CH₂(ads) on clean Ir(111), adsorbed as the whole molecule, 0.98 per square nanometre
functional: r2SCAN+rVV10
remark: at best metastable, as a reacted form is lower in r2SCAN+rVV10
shortest C-Ir bond length between adsorbate and surface: 2.06 Å
maximum change in C–H bond length upon adsorption: 0.017 Å